First-principles data

Pb3Sc4O12 in R3, rhombohedral, neutral O vacancy defect (Vac_O); r2SCAN; change in net spin moment caused by a single vacancy 0.00 Bohr magnetons
CsNbTeO6 in P312, neutral O vacancy; r2SCAN; change in net spin moment caused by a single vacancy 0.00 Bohr magnetons
MgZnTe2 in I-42d, tetragonal, neutral Zn vacancy defect (Vac_Zn); r2SCAN; change in net spin moment caused by a single vacancy 1.98 Bohr magnetons
Gd6WO12 in R-3, rhombohedral, neutral O vacancy defect (Vac_O); r2SCAN; change in net spin moment caused by a single vacancy 0.00 Bohr magnetons
Zn5Te4Se in P3m1, trigonal, neutral Zn vacancy defect (Vac_Zn); r2SCAN+rVV10; change in net spin moment caused by a single vacancy 0.00 Bohr magnetons
YBiThTe2 in R3m, rhombohedral, neutral Te vacancy defect (Vac_Te); r2SCAN+D4; change in net spin moment caused by a single vacancy 0.00 Bohr magnetons
wolframite-type nickel molybdate, neutral O vacancy defect (Vac_O); r2SCAN; change in net spin moment caused by a single vacancy 0.06 Bohr magnetons
monoclinic copper niobate, neutral O vacancy defect (Vac_O); r2SCAN; change in net spin moment caused by a single vacancy 0.99 Bohr magnetons
Hf3NiPt2InSnSb in Imm2, orthorhombic, neutral Ni vacancy defect (Vac_Ni); PBEsol; change in net spin moment caused by a single vacancy 0.00 Bohr magnetons
La8Ge5Se in I-4, tetragonal, neutral Se vacancy defect (Vac_Se); r2SCAN; change in net spin moment caused by a single vacancy 0.00 Bohr magnetons
PtTiO4 in Cmmm, orthorhombic, neutral O vacancy defect (Vac_O); r2SCAN; change in net spin moment caused by a single vacancy 0.00 Bohr magnetons
Sm6WMo5O18 in P2_1, monoclinic, neutral Mo vacancy defect (Vac_Mo); r2SCAN+U (remark: 4f moments left out); change in net spin moment caused by a single vacancy 0.00 Bohr magnetons
chalcopyrite silver indium diselenide in I-42d, tetragonal, neutral Ag vacancy defect (Vac_Ag); r2SCAN+rVV10; change in net spin moment caused by a single vacancy 0.00 Bohr magnetons
HfCuAu in P4/nmm, tetragonal, neutral Cu vacancy defect (Vac_Cu); r2SCAN; change in net spin moment caused by a single vacancy -0.16 Bohr magnetons
CaIr in P6_3/mmc, hexagonal, neutral Ca vacancy defect (Vac_Ca); r2SCAN; change in net spin moment caused by a single vacancy 0.00 Bohr magnetons
neodymium iridate pyrochlore, neutral O vacancy defect (Vac_O); PBEsol (remark: 4f moments left out); change in net spin moment caused by a single vacancy 0.00 Bohr magnetons